Simulation summary

According to r2SCAN, rhombohedral La3Cu2Ga7 (R-3m) has an orbital-resolved DOS at E_F for La 5d (eV⁻¹ per La atom) of 0.74, an orbital-resolved DOS at E_F for La 4f (eV⁻¹ per La atom) of 0.077, an orbital-resolved DOS at E_F for Cu 3d (eV⁻¹ per Cu atom) of 0.071, an orbital-resolved DOS at E_F for Ga 4s (eV⁻¹ per Ga atom) of 0.032 and an orbital-resolved DOS at E_F for Ga 4p (eV⁻¹ per Ga atom) of 0.25.
According to r2SCAN, trigonal Ca3Pd9B2Bi (P-3m1) has a ρλ along the worst axis of 59.5 ×10⁻¹⁶ Ω m².
At the HSE06 level, K2Ta4O11 (R-3c) shows a calculated electronic band gap of 4.9 eV.
According to r2SCAN, the 121Sb Mössbauer spectrum of tetragonal Au4Sn2BiSb (I4/mmm) has a Sb Mössbauer isomer shift with respect to InSb of -1.93 mm/s.
According to r2SCAN+rVV10, monoclinic FeV5Te12 (P21/m) has a V/N of 26 Å3/atom.
At the r2SCAN level, hexagonal Sm3MnAlS7 (P63) shows an average Bader charge of Sm of 1.99 e, an average Bader charge of Mn of 1.21 e, an average Bader charge of Al of 2.36 e and an average Bader charge of S of -1.36 e.
At the r2SCAN+rVV10 level, monoclinic BaLaAs2Se6 (P21/c) shows an electron DOS effective mass of 1.6 m_0, an effective DOS N_c (T = 300 K) of 5.1e+19 per cm³, an energy separation between the two lowest conduction bands of 0.00 eV, a m_h of 1.3 m_0, a m*_DOS,h of 1.7 m_0 and a hole effective density of states (Nv) at 300 K of 5.7e+19 per cm³.
According to r2SCAN, Ba2AgAl (P21/m) has a bare intraband plasma frequency ħω_p of 1.55 eV, a lowest unscreened intraband plasma energy over electric-field directions of 0.94 eV, a lowest plasmon energy of 7.95 eV, a −Re(ε)/Im(ε) at a wavelength of 633 nm of 0.12, a solar absorptance of an opaque sample of 47 % and a light transmittance τ_v of a 10 nm layer of 36 %.
According to r2SCAN, tetragonal La2MgIr4As3 (P-4m2) has a Mg quadrupolar coupling constant C_Q (absolute value) of 3.37 MHz and a highest NQR transition frequency for Mg of 1.01 MHz.
At the r2SCAN level, orthorhombic Bi2CuAlS5 (Cmc21) shows a principal EFG component V_zz at the Cu site of 8.93 ×10²¹ V/m², a Cu quadrupolar asymmetry parameter η_Q of 0.15, a Cu quadrupolar coupling constant C_Q (absolute value) of 47.5 MHz, a highest NQR transition frequency for Cu of 23.8 MHz, a principal EFG component V_zz at the Al site of -1.05 ×10²¹ V/m² and an Al quadrupolar asymmetry parameter η_Q of 0.90.
At the r2SCAN level, orthorhombic ZrRhPtCu (Pmmm) shows a DOS at E_F with SOC of 0.18 per eV per atom and a cohesion energy calculated with SO coupling of 5.76 eV atom⁻¹.
At the r2SCAN level, tetragonal Pd4Cu3Si (I4/mmm) shows a mean ε2 over 800–2500 nm (interband only, no Drude term) of 34.
According to r2SCAN shifted to the HSE06 gap, monoclinic KUBS4 (P21/m) has a refractive index (589 nm, nearly ⊥ ab plane) of 2.34, a RI at 589 nm (along b) of 2.62 and a RI at 589 nm (vibration direction 4° from a) of 2.68.
According to r2SCAN, orthorhombic Ni5Pt6As (Immm) has a ρλ along the worst axis of 13.8 ×10⁻¹⁶ Ω m² and a current spin polarisation P of 53 %.
According to r2SCAN+rVV10, La8P3OS4 (R-3m) has a real part of the dielectric constant at a wavelength of 633 nm of 1.8 and an ε_2 at 633 nm of 1.2.
At the r2SCAN level, cubic Mn6AlGe (Pm-3) shows a d_NN(Mn–Mn) of 2.34 Å, a Mn–Ge nearest-neighbor distance of 2.69 Å and a Mn–Al nearest-neighbor distance of 2.72 Å.